DFT results

Within DFT (r2SCAN), PdNi7Ge4Si4 in Pm (+0.8% uniaxial strain along [001]) is found to have a density of states within about 0.4 eV of the Fermi level of 0.294 states/eV per atom, an energy relative to the unstrained cell of 0.244 meV/atom and a uniaxial stress, positive in tension of 0.940 GPa.
PtPd3Si4 in Amm2 was studied in MACE-MPA-0 (machine-learned potential), where its energy of formation equals -0.53 eV/atom.